an unsupported 6-cation-layer ZrO<sub>2</sub> (110) slab cleaved from the tetragonal P42/nmc phase (1 adsorbed H<sub>2</sub>O per face per 26 Å² surface unit cell, indices based on a 3.6 × 3.6 × 5.2 Å unit cell) was studied in r²SCAN+rVV10 (remark: not checked against measurements; it may have no barrier to the lower form; sensitive to the arrangement of H; only metastable; the k-mesh can miss a band edge), where its E<sub>vac</sub> − E<sub>VBM</sub> at the surface with the higher E<sub>vac</sub> equals 6.84 eV, its lower of the two faces' vacuum levels minus the valence band edge energy equals 6.75 eV, its electron affinity of the surface with the higher vacuum level equals 2.59 eV, its electron affinity χ at the face with the lower vacuum level equals 2.50 eV and its computed E<sub>g</sub> (counting any surface states) equals 4.25 eV. Within one-shot HSE06 on r²SCAN+rVV10 orbitals and geometries, a freestanding (111)-oriented Hf<sub>0.5</sub>Zr<sub>0.5</sub>O<sub>2</sub> thin film 5 cation layers thick, cut from the ferroelectric orthorhombic Pca2_1 phase ([001] polar axis, alternating Hf/Zr cation planes, F⁻ adsorption on the positive face and F-for-O substitution on the negative face, 3 of each per 91 Å² (1×2) cell) (remark: this method missed its lab check; the k-mesh can miss a band edge) is found to have an ionisation energy from the bulk band edge (polarisation's positive face) of 7.98 eV and an ionisation energy I from bulk E<sub>v</sub> at the surface with negative bound charge of 7.38 eV.